DFT-r2SCAN run on IrSi in contact with InGaP2 (110) finished: interface energy = 1.17 J/m²
r2SCAN+rVV10 run on K (110)/Al-terminated Nb2AlC (0001) interface finished: work of separation = 0.80 J/m², work of adhesion (at most twice the metal's surface energy) = 0.26 J/m², contact angle = 0 degrees, spacing = 3.05 Å
r2SCAN+rVV10 with HSE06 band edges run on SnSe (100) [Pnma]/SrCaSi (001) stack finished: valence offset (film less substrate) = -0.76 eV, conduction offset (film less substrate) = -0.61 eV
r2SCAN+rVV10 with HSE06 band edges run on YPtSb (110) covered by LaH2 (110) (remark: this method failed a lab check: a barrier's change between two metals on one substrate) finished: electron barrier = 0.73 eV, hole barrier = -0.08 eV